We ran DFT-PBE on SiGe (space group Cm) (at 3 GPa) and found that its lattice parameter along the a axis is 14.06 Å, its b lattice parameter is 3.929 Å, its c-axis length is 6.445 Å, its density is 3.788 g/cc, its mean nearest-neighbour (NN) spacing is 2.374 Å and its min. Ge–1NN distance is 2.363 Å.